Simulation summary

aqueous [PO2(OH)2]⁻, tetrahedral, singlet by ωB97M-V/SMD//B3LYP-D4 with no outer waters => partial charge on P from IAO population analysis 2.22 e, IAO group charge averaged over the hydroxide ligands -0.46 e, IAO charge q(O_oxo), mean per ligand -1.15 e, intrinsic atomic orbital (IAO) charge of the most positive hydrogen 0.425 e